Simulation summary

When Ni5Ir [Amm2, #38] is calculated with DFT-r2SCAN, the minimum Ni–Ni interatomic distance is 2.44 Å and the Ni–Ir nearest-neighbor distance is 2.54 Å.